Simulation summary

- reaction Ru(cymene)(chd)* + O* → Ru(cyclo[CH2CHCHCHCHCH])(cymene)* + OH* on Ru(10-11), chd: 1,3-cyclohexadiene, cymene: p-cymene: optB88-vdW//rev-vdW-DF2 (remark: this method puts whole depositions too far uphill) reaction energy E_rxn, non-interacting separate adsorbates -2.62 eV